LaMoO4 (space group C2/c) | r2SCAN+U | net spin moment: 0.00 Bohr magnetons per atom
Mg3FeO6 (space group P1) | DFT (r2SCAN) | net spin moment: 0.00 Bohr magnetons per atom
Ca2(CN2)I2 (space group C2/m) | r2SCAN+rVV10 | net spin moment: 0.00 Bohr magnetons per atom
TlCo3O6 (space group C2/m) | r2SCAN+U | net spin moment: 0.00 Bohr magnetons per atom
Hf4ON (space group P21/c) | DFT (r2SCAN) | net spin moment: 0.00 Bohr magnetons per atom
Pd6Zn2B (space group Fm-3m) | DFT (r2SCAN) | net spin moment: 0.00 Bohr magnetons per atom
Ti3MnB4 (space group Pmmm) | DFT (r2SCAN) (remark: the magnetic order is undecided) | net spin moment: 0.00 Bohr magnetons per atom
Bi2AsS2 (space group C2/m) | r2SCAN+rVV10 | net spin moment: 0.00 Bohr magnetons per atom
Cu2HgSnTe2Se2 (space group C2) | r2SCAN+rVV10 | net spin moment: 0.00 Bohr magnetons per atom
Er3Fe2Si3 (space group Cmcm) | DFT (r2SCAN) (remark: 4f moments left out) | net spin moment: 0.00 Bohr magnetons per atom
ordered Mg0.5Cd0.5Te (space group P-4m2) | DFT (r2SCAN) | net spin moment: 0.00 Bohr magnetons per atom
Fe7Zn (space group P4/mmm) | DFT (r2SCAN) | net spin moment: 2.30 Bohr magnetons per atom
LuHf2N (space group Cmmm) | DFT (r2SCAN) | net spin moment: 0.00 Bohr magnetons per atom
Fe5Al6 (space group I4/mmm) | DFT (r2SCAN) | net spin moment: 0.00 Bohr magnetons per atom
Mg2AlCr3S8 (space group R-3m) | DFT (r2SCAN) | net spin moment: 0.00 Bohr magnetons per atom
rock-salt CaS (space group Fm-3m) | DFT (r2SCAN) | net spin moment: 0.00 Bohr magnetons per atom
Ni10ZnP3 (space group P-3m1) | DFT (r2SCAN) | net spin moment: 0.00 Bohr magnetons per atom
Ni3N (space group Pm-3m) | DFT (r2SCAN) (remark: the magnetic order is undecided) | net spin moment: 0.00 Bohr magnetons per atom
Sm2Co3Ga9 (space group Cmcm) | DFT (r2SCAN) (remark: 4f moments left out) | net spin moment: 0.00 Bohr magnetons per atom
ZrTi2Ni (space group Cmcm) | DFT (r2SCAN) | net spin moment: 0.00 Bohr magnetons per atom
Sc2GaAs (space group Cmcm) | DFT (r2SCAN) | net spin moment: 0.00 Bohr magnetons per atom
Ba6N3H2Br (space group C2/m) | DFT (r2SCAN) | net spin moment: 0.00 Bohr magnetons per atom
GeAs2S6 (space group R3) | r2SCAN+rVV10 | net spin moment: 0.00 Bohr magnetons per atom
Na2AgF4 (space group P21/c) | DFT (r2SCAN) (remark: the magnetic order is undecided) | net spin moment: 0.14 Bohr magnetons per atom
Pd(AsF6)2 (space group P-1) | r2SCAN+rVV10 | net spin moment: 0.00 Bohr magnetons per atom
Y5Sb3 (space group P63/mcm) | DFT (r2SCAN) (remark: the magnetic order is undecided) | net spin moment: 0.16 Bohr magnetons per atom
KCaBO3 (space group C2/c) | DFT (r2SCAN) | net spin moment: 0.00 Bohr magnetons per atom
Y2MnFeO6 (space group P21/c) | DFT (r2SCAN) (remark: the magnetic order is undecided) | net spin moment: 0.10 Bohr magnetons per atom
YCo4B4 (space group P42/nmc) | DFT (r2SCAN) (remark: the magnetic order is undecided) | net spin moment: 0.00 Bohr magnetons per atom
BaRu2O6 (space group P-31m) | DFT (r2SCAN) | net spin moment: 0.00 Bohr magnetons per atom
SrBe3O4 (space group P-62c) | DFT (r2SCAN) | net spin moment: 0.00 Bohr magnetons per atom
Ra2GeS4 (space group Pnma) | r2SCAN+rVV10 | net spin moment: 0.00 Bohr magnetons per atom